DFT results

Within DFT-HSE06, V$_{3}$PO$_{7}$ [R3m] is found to have a formation energy from the elements of -2.7 eV per atom. HfZr$_{2}$Fe$_{9}$ [R-3m] was studied in PET-OMat-S (machine-learned potential), where its elastic constant C$_{44}$ equals 60.24 GPa, its highest Γ-point phonon frequency of the simulation cell equals 344.9 1/cm, its Poisson's ratio (Voigt–Reuss–Hill average) equals 0.276, its polycrystalline longitudinal sound velocity equals 4.926 km s⁻¹, its transverse wave speed c$_{T}$ in a polycrystalline solid equals 2.739 km s⁻¹ and its Debye temperature from elastic constants equals 379.1 K. Within DFT-PBEsol, the (100) surface of HfNiSi$_{2}$ [P4/nmm] (3.7-Å-thick slab) is found to have a surface formation energy of 2.1 J/m^2. Within r²SCAN+rVV10, Mo2VSe6 [Cm] is found to have a magnetization M of 0.1 μB per atom. CaPd$_{2}$Sn [P6$_{3}$/mmc] was studied in rev-vdW-DF2, where its electronic density of states near the Fermi level (within about 0.4 eV) equals 0.508 states/eV per atom. Within mBEEF, the (110) surface of Cs2HgF6 [Fm-3m] (9.6 Å film) is found to have a workfunction of 7.7 eV. A neutral Sc-on-Zn antisite (Sc$_\text{Zn}$) in ScPtZn [P31m] (27 atoms per supercell, pure elements as reference) was studied in DFT-r2SCAN, where its defect formation energy equals -0.3 eV. Within PET-MAD-S 1.6+D3(BJ) (machine-learned potential), B2TeSeS2 [P-1] is found to have a B$_{0}$ of 12 GPa. The (001) surface of BaCu$_{2}$HfSe$_{4}$ [I222] (12.7-Å-thick slab) was studied in TM, where its theoretical direct band gap equals 1.677 eV. Ru substituting for Sn in cubic BaSnO3 [Pm-3m] (1 in 8) was studied in DFT-r2SCAN, where its cell length a equals 4.119 angstrom, its average bond length at the dopant site (6 nearest neighbors) equals 2.030 angstrom and its per-atom volume change ΔV/V$_{0}$ equals -0.899 %. Within DFT-PBEsol, the (100) surface of CoGa$_{3}$ [P4$_{2}$/mnm] (9.3-Å-thick slab) is found to have a workfunction of 4.4 eV. Within DFT-PBEsol, the (110) surface of ScPtAgIn [F-43m] (11.6-Å-thick slab) (remark: doubtful) is found to have an electronic density of states near the Fermi level (within about 0.2 eV) of 0.506 states/eV per atom. The (100) surface of Ba5Sr4 [I4/mmm] (21.5 Å film) was studied in DFT-r2SCAN, where its electronic density of states near the Fermi level (within about 0.2 eV) equals 1.418 states/eV per atom. Li$_{2}$CoSnS$_{4}$ [Pc] was studied in HSE12s, where its theoretical largest E$_{g}$ near the Fermi energy equals 3.405 eV, its theoretical energy gap between occupied and unoccupied states equals 3.405 eV and its highest spin moment of any atom equals 2.705 Bohr magnetons. Experiment gives Li2CoSnS4 (Pc) a band gap of 2.42 eV (monoclinic). Within DFT-PBEsol, the (110) surface of Ba$_{3}$MgAg$_{2}$ [P4/mmm] (8.6-Å-thick slab) is found to have a surface formation energy of 0.5 J/m^2. Within DFT-HSE06, BaSrCaRuO6 [F-43m] (remark: not the ground state) is found to have a formation energy from the elements of -2.1 eV per atom. Pt$_{5}$In [Cmmm] was studied in DFT-PBEsol, where its formation energy from the elements equals -0.2 eV per atom. CdZn$_{2}$Se$_{2}$Te [P3m1] was studied in DFT-HSE06, where its formation energy from the elements equals -0.7 eV per atom. Within DFT-PBEsol, the (11-20) surface of GaAlAsSb [R3m] (4.2-Å-thick slab) is found to have a surface formation energy of 0.5 J/m^2. The (11-20) surface of Mo$_{4}$GaGeC$_{2}$ [P-6m2] (7.7-Å-thick slab) was studied in HISS, where its electronic density of states near the Fermi level (within about 0.2 eV) equals 0.371 states/eV per atom. Within DFT-HSE06, the (10-10) surface of SrScPt$_{2}$Ga$_{2}$ [P-3m1] (11.4-Å-thick slab) is found to have a workfunction of 4.1 eV. Within DFT-r2SCAN, Sb substituting for Sn (8-fold site) in Sr5Sn3 [Fmmm] (1 in 12) (remark: doubtful: the moment doesn't fit the electron count, so bands are partly filled on this k-mesh) is found to have a net spin magnetic moment per cell of 0.750 Bohr magnetons and a highest spin moment of any atom of 0.106 Bohr magnetons. The (11-20) surface of CuCoS$_{2}$ [R-3m] (11.6-Å-thick slab) was studied in DFT-r2SCAN, where its CBM depth below vacuum equals 5.3 eV. Hf substituting for V (site 1 of 3) in V5Mo [P-3m1] (1 in 30) was studied in r²SCAN+SOC (remark: doubtful: it includes the strain energy of another functional's geometry), where its ΔE$_{sub}$ equals 1.0 eV. Within DFT-PBEsol, Ni-site Pt (Pt$_\text{Ni}$) (6-fold site) in CoPdNi$_{2}$Si$_{4}$ [Pm] (12.5% Pt substitution) is found to have an electronic density of states near the Fermi level (within about 0.4 eV) of 0.270 states/eV per atom. Within DFT-r2SCAN, Sc$_{2}$CrC$_{2}$ [C2/m] is found to have a formation energy from the elements of -0.5 eV per atom. Within r²SCAN+SOC, RhPt$_{5}$ [Cmmm] is found to have a volume of 15 Å³/atom. Within DFT-r2SCAN, TiMo$_{5}$Ir$_{2}$ [P-4m2] is found to have a cell length a of 4.981 angstrom and a c-axis length of 4.954 angstrom. Within DFT-PBEsol, MnFe [P-3m1] is found to have a cell length a of 2.441 angstrom, a c-axis length of 7.792 angstrom, a ρ of 9.150 g/cm^3, a ⟨d$_{NN}$⟩ of 2.386 angstrom and a minimum nearest-neighbour distance of 2.386 angstrom. Within optB88-vdW, La3Pt2In3 [P-62m] is found to have an electronic density of states near the Fermi level (within about 0.4 eV) of 0.650 states/eV per atom. Within DFT-PBEsol, a slab model of the (001) surface of AuBi (slab thickness of about 12 Å) is found to have a cell length a of 5.825 angstrom, a b of 5.825 angstrom, a ⟨d$_{NN}$⟩ of 2.837 angstrom and a geometric thickness (center to center of the outermost atoms) of 8.707 angstrom. The (110) surface of Sc4Zr [I4/m] (15.2 Å film) was studied in HISS, where its electronic density of states near the Fermi level (within about 0.2 eV) equals 0.821 states/eV per atom.